DFT results

tetragonal SrNi2P2 [P4/nmm, No. 129]; DFT-r2SCAN; plasma energy 4.25 eV; root-mean-square Fermi velocity 4.02 ×10⁵ m/s; figure of merit ρ0λ 12.3 ×10⁻¹⁶ Ω m²; lowest free-carrier plasma energy 2.90 eV; maximum plasma frequency 4.79 eV; figure of merit ρλ along the optimal transport axis 9.62 ×10⁻¹⁶ Ω m²
tetragonal Sc5Pd4Pt [P4/mmm, No. 123]; DFT-r2SCAN; plasma energy 6.12 eV; root-mean-square Fermi velocity 6.60 ×10⁵ m/s; figure of merit ρ0λ 9.04 ×10⁻¹⁶ Ω m²; lowest free-carrier plasma energy 5.86 eV; maximum plasma frequency 6.25 eV; figure of merit ρλ along the optimal transport axis 8.48 ×10⁻¹⁶ Ω m²
La10MgGa9O30 [P-1]; DFT-r2SCAN; plasma energy 0.90 eV; root-mean-square Fermi velocity 0.93 ×10⁵ m/s; figure of merit ρ0λ 62.1 ×10⁻¹⁶ Ω m²; lowest free-carrier plasma energy 0.74 eV; maximum plasma frequency 1.13 eV; figure of merit ρλ along the optimal transport axis 41.4 ×10⁻¹⁶ Ω m²
Ca3N4 [C2/m]; DFT-r2SCAN; plasma energy 0.78 eV; root-mean-square Fermi velocity 1.30 ×10⁵ m/s; figure of merit ρ0λ 127 ×10⁻¹⁶ Ω m²; lowest free-carrier plasma energy 0.46 eV; maximum plasma frequency 0.98 eV; figure of merit ρλ along the optimal transport axis 97.1 ×10⁻¹⁶ Ω m²
orthorhombic Sr12Ag5In [Immm, No. 71]; DFT-r2SCAN; plasma energy 1.63 eV; root-mean-square Fermi velocity 2.55 ×10⁵ m/s; figure of merit ρ0λ 51.1 ×10⁻¹⁶ Ω m²; lowest free-carrier plasma energy 1.48 eV; maximum plasma frequency 1.74 eV; figure of merit ρλ along the optimal transport axis 46.8 ×10⁻¹⁶ Ω m²
orthorhombic Mg2Zr4Ti [Cmmm, No. 65]; DFT-r2SCAN; plasma energy 2.70 eV; root-mean-square Fermi velocity 2.74 ×10⁵ m/s; figure of merit ρ0λ 21.0 ×10⁻¹⁶ Ω m²; lowest free-carrier plasma energy 2.02 eV; maximum plasma frequency 3.00 eV; figure of merit ρλ along the optimal transport axis 16.7 ×10⁻¹⁶ Ω m²
monoclinic Ta2RuPt6 [C2/m, No. 12]; DFT-r2SCAN; plasma energy 3.64 eV; root-mean-square Fermi velocity 3.77 ×10⁵ m/s; figure of merit ρ0λ 15.2 ×10⁻¹⁶ Ω m²; lowest free-carrier plasma energy 3.37 eV; maximum plasma frequency 3.84 eV; figure of merit ρλ along the optimal transport axis 14.0 ×10⁻¹⁶ Ω m²
CaCoBN [P4/nmm]; DFT-r2SCAN; plasma energy 2.46 eV; root-mean-square Fermi velocity 2.89 ×10⁵ m/s; figure of merit ρ0λ 25.1 ×10⁻¹⁶ Ω m²; lowest free-carrier plasma energy 0.36 eV; maximum plasma frequency 3.00 eV; figure of merit ρλ along the optimal transport axis 16.9 ×10⁻¹⁶ Ω m²